r²SCAN, against HSE06's band edges run on monoclinic HZO (HfZrO4) (#14), Mg_{Zr} finished: distance of the deepest charge transition level from the closer band edge = 0.99 eV
r²SCAN, against HSE06's band edges run on zinc silicate-II, Cu_{i} finished: distance of the deepest charge transition level from the closer band edge = 1.49 eV
r²SCAN+rVV10, against HSE06's band edges run on rhombohedral Ga7Te10 (#155), Sb_{Te} finished: distance of the deepest charge transition level from the closer band edge = 0.71 eV, donor level below the CBM = 0.71 eV, dopant acceptor level above the VBM = 1.09 eV
r²SCAN, against HSE06's band edges run on Ga7AlP8 (F-43m), Si on P's site finished: distance of the deepest charge transition level from the closer band edge = 0.24 eV, dopant acceptor level above the VBM = 0.24 eV
r²SCAN, against HSE06's band edges run on Y3ScO6 (R-3), O on Sc's site finished: distance of the deepest charge transition level from the closer band edge = 2.21 eV
r²SCAN, against HSE06's band edges run on alpha-silicon nitride, Zn_{Si} finished: distance of the deepest charge transition level from the closer band edge = 1.97 eV, defect emission peak energy = 3.39 eV, classical capture barrier height in the configuration coordinate diagram = 3.73 eV
r²SCAN, against HSE06's band edges run on Te2O5 (P21), Sb on Te's site finished: distance of the deepest charge transition level from the closer band edge = 0.87 eV, acceptor level position above Ev = 0.87 eV, classical capture barrier height in the configuration coordinate diagram = 0.21 eV, photon energy at the acceptor emission maximum = 1.02 eV
a hydrogen-like model (on r²SCAN+rVV10's band mass) run on monoclinic Mg2Sn2AsP3 (#5), Li_{Mg} (remark: a hydrogen-like estimate) finished: distance of the deepest charge transition level from the closer band edge = 0.06 eV, dopant acceptor level above the VBM = 0.06 eV
r²SCAN, against HSE06's band edges run on tetragonal platinum(II) sulfide (PtS) (#84), Mg_{i} finished: distance of the deepest charge transition level from the closer band edge = 0.08 eV
r²SCAN, against HSE06's band edges run on tetragonal Zn2SnGeAs4 (#82), Zn_{Ge} finished: distance of the deepest charge transition level from the closer band edge = 0.33 eV
r²SCAN+rVV10, against HSE06's band edges run on cubic Cd7ZnTe8 (#216), H_{i} finished: distance of the deepest charge transition level from the closer band edge = 0.58 eV, donor level below the CBM = 0.58 eV, acceptor level position above Ev = 1.02 eV, E_f(H_i⁺, EF = E_VBM) = 1.06 eV
r²SCAN, against HSE06's band edges run on Ti3W2O12 (Pbcn), interstitial Cu finished: distance of the deepest charge transition level from the closer band edge = 1.61 eV
r²SCAN, against HSE06's band edges run on GaNb3O9 (Pmc21), interstitial Co finished: distance of the deepest charge transition level from the closer band edge = 1.89 eV
r²SCAN+rVV10, against HSE06's band edges run on rhombohedral Bi2GeS4 (#166), H_{i} finished: distance of the deepest charge transition level from the closer band edge = 0.01 eV, donor level below the CBM = 0.01 eV, acceptor level position above Ev = 1.22 eV, E_f(H_i⁺, EF = E_VBM) = 0.08 eV
r²SCAN, against HSE06's band edges run on orthorhombic In2WO6 (#19), Fe_{i} finished: distance of the deepest charge transition level from the closer band edge = 1.80 eV
r²SCAN, against HSE06's band edges run on monoclinic Y2MoO6 (#15), vanadium interstitial finished: distance of the deepest charge transition level from the closer band edge = 1.43 eV